Simulation summary

With PET-OMAD-S (machine-learned potential), we obtain for CaScSb2 [I4/mmm] (remark: without LO-TO splitting) a highest zone-center phonon of 265 cm-1. With HSE06, we obtain for LiLa2FeO6 [R-3] (-3% biaxial strain in the (11-20) plane) (remark: not the ground state; doubtful) an electron effective mass of 1.48 m_e.